{"formula": "Ge on Hf's site near the interface of monoclinic HfO2(001) on amorphous SiO2", "case": "interface 2 + 0.5 Å into m-HfO2, 7 oxygen neighbours", "xc": "TASK", "remark": "one site in one model; includes a wider rearrangement of the stack; involves a charge at which the stack's own anions bond to each other; the same calculation in HSE06 missed its lab check", "effective U for charge state +1 [eV]": -0.79}
{"formula": "H_i in the interfacial region of GeO2 on Ge(110)", "case": "on the a-GeO2 side, 4.8 Å from interface 2, bonds to O: 1 at charge +1, 1 at charge -1", "xc": "hybrid DFT (HSE06)", "remark": "one site in one model; the H stays a proton, with its electrons on the stack's own atoms; its depth differs with its charge; this method missed its lab check", "effective U for charge state 0 [eV]": -0.85}
{"formula": "Al vacancy near the SiO2/polar-Al0.25Ga0.75N interfaces", "case": "IF 1, metal-face (0001) Al0.25Ga0.75N against SiO2, depth 3.1 Å in Al0.25Ga0.75N, NN: 4 N", "xc": "DFT (r2SCAN)", "remark": "one site in one model; includes a wider rearrangement of the stack; not converged with the cell's size; the same calculation in HSE06 missed its lab check", "effective U for charge state -2 [eV]": 0.33}
{"formula": "O vacancy near the interface of the (001) face of monoclinic ZrO2 on amorphous SiO2", "case": "0.5 Å into monoclinic ZrO2 from interface 2, site bonded to 1 Si + 2 Zr", "xc": "HISS", "remark": "one site in one model; a nearby site is lower; a lower state of another sort isn't counted; the same calculation in HSE06 missed its lab check", "effective U for charge state +1 [eV]": -1.27}
{"formula": "O_i point defect near the interface of a-Al2O3 on a-SiO2", "case": "located 0.5 Å inside the amorphous Al2O3 layer from interface 2, coordinated by 1 O + 1 Si at charge +1 and by 1 Al + 1 Si at charge -2", "xc": "hybrid DFT (HSE06)", "remark": "one site in one model; the defect moves or rebonds away from this site; this method missed its lab check", "effective U for charge state -1 [eV]": 0.27}
{"formula": "SiO2/4H-SiC(1-100) interface with one nearby Si atom replaced by C", "case": "site with 1 C and 3 O neighbors in amorphous SiO2, 0.3 Å away from interface 1", "xc": "hybrid DFT (HSE06)", "remark": "one site in one model; involves a charge that breaks a bond of the interface's own; this method missed its lab check", "effective U for charge state 0 [eV]": 4.52}
{"formula": "interstitial O near the interface of amorphous Al2O3 on amorphous InGaZn4O7", "case": "0.1 Å into the amorphous Al2O3 from interface 1, bonded to 2 O at charge +2, bonded to 2 Al + 3 Zn at charge -2", "xc": "hybrid DFT (HSE06)", "remark": "one site in one model; not converged with the cell's size; its depth differs with its charge; this method missed its lab check", "effective U for charge state +1 [eV]": -0.91}
{"formula": "H_i point defect near the interface of a-HfO2 on a-In2O3", "case": "3.2 Å deep in the amorphous In2O3 measured from interface #1, number of bonds: 1 to O for charge +1 e, 1 to In for charge -1 e", "xc": "DFT (r2SCAN)", "remark": "one site in one model; includes a wider rearrangement of the stack; not converged with the cell's size; the same calculation in HSE06 missed its lab check", "effective U for charge state 0 [eV]": -5.50}
{"formula": "V_Ge close to the interface between pseudomorphic Ge and Si(001)", "case": "2.2 Å into the Ge from interface 1, at a site bonded to 4 Ge", "xc": "TASK", "remark": "one site in one model; the same calculation in HSE06 missed its lab check", "effective U for charge state -1 [eV]": 0.32}
{"formula": "Ga vacancy near the HfO2/GaN(0001) interface", "case": "3.5 Å into the GaN from interface 1 (Ga-face (0001) GaN against HfO2), site bonded to 4 N", "xc": "HISS", "remark": "one site in one model; the same calculation in HSE06 missed its lab check", "effective U for charge state -2 [eV]": 0.49}
{"formula": "near-interface P vacancy in a pseudomorphic In0.5Ga0.5P/GaAs(001) heterostructure", "case": "6.3 Å from interface 1 on the In0.5Ga0.5P side, at a site with 2 Ga and 2 In nearest neighbours", "xc": "TASK", "remark": "one site in one model; includes a wider rearrangement of the stack; the same calculation in HSE06 missed its lab check", "effective U for charge state -2 [eV]": 0.02}
{"formula": "V_O near the interface of amorphous Al2O3 deposited on monolayer WSe2", "case": "within a-Al2O3, 4.3 Å beyond interface 2, first shell of 3 Al", "xc": "r²SCAN+rVV10", "remark": "one site in one model; includes a wider rearrangement of the stack; the defect moves or rebonds away from this site; not converged with the cell's size; a lower structure may be missing; the same calculation in HSE06 missed its lab check", "effective U for charge state +1 [eV]": -1.44}
{"formula": "Al-vacancy defect near the interface of pseudomorphically strained Al0.5Ga0.5N on GaN(0001)", "case": "1.0 Å deep in Al0.5Ga0.5N, from interface 2 (N-polar (000-1) GaN against Al0.5Ga0.5N), 4-fold N coordinated", "xc": "HISS", "remark": "one site in one model; the defect moves or rebonds away from this site; a broken-symmetry spin state; the same calculation in HSE06 missed its lab check", "effective U for charge state +1 [eV]": 0.99}
{"formula": "oxygen vacancy close to the interface between nitrided SiO2 and Si(001)", "case": "within a-SiO2, 4.0 Å beyond interface 1, first shell of 2 Si", "xc": "DFT (r2SCAN)", "remark": "one site in one model; the same calculation in HSE06 missed its lab check", "effective U for charge state +1 [eV]": -1.68}
{"formula": "O vacancy near the Al2O3/In-terminated InP(001) interface", "case": "5.8 Å into the amorphous Al2O3 from interface 1, the upper cation-terminated (001) face of InP against Al2O3, at a site bonded to 3 Al", "xc": "hybrid DFT (HSE06)", "remark": "one site in one model; a nearby site is lower; a lower state of another sort isn't counted; not converged with the cell's size; a lower structure may be missing; this method missed its lab check", "effective U for charge state +1 [eV]": -0.58}
{"formula": "N on O's site near the interface of amorphous HfO2 on amorphous InGaZn4O7", "case": "2.8 Å into the amorphous HfO2 from interface 2, at a site bonded to 3 Hf + 1 Zn", "xc": "hybrid DFT (HSE06)", "remark": "one site in one model; includes a wider rearrangement of the stack; not converged with the cell's size; this method missed its lab check", "effective U for charge state +4 [eV]": 0.26, "effective U for charge state +3 [eV]": -0.63, "effective U for charge state +2 [eV]": 0.42, "effective U for charge state +1 [eV]": 0.53, "effective U for charge state 0 [eV]": -0.72}